An O vacancy with added Cl (charge +1; 2.1 Å into the amorphous Al2O3 from the interface; nearest its centre are Cl at 0.0 Å, Al at 2.2 Å and In at 2.6 Å) in a stack of amorphous InGaZnO4 with an amorphous Al2O3 overlayer was studied in PBEsol on HSE06 geometries (remark: atoms' shifts narrowly missed their lab check; one small model of the interface; includes a wider rearrangement of the stack), where its initial-state ΔBE(O 1s) due to the defect (single atom, higher ΔBE of 2 site types 2.9 Å from defect center) equals 0.27 eV, its defect-induced initial-state O 1s CLS of a single atom at 3.0 Å from the centre of the defect equals 0.67 eV, its defect-induced initial-state O 1s CLS of a single atom at 3.1 Å from the centre of the defect equals 0.35 eV, its initial-state O 1s BE shift due to the defect for the atom with the lower of 2 distinct values 3.2 Å from its center equals 0.31 eV, its average initial-state O 1s BE shift due to the defect for the 2 atoms in the higher-valued of 2 groups 3.2 Å from its center equals 0.40 eV and its initial-state Al 2p BE shift due to the defect for the atom with the lower of 2 distinct values 3.2 Å from its center equals 0.41 eV.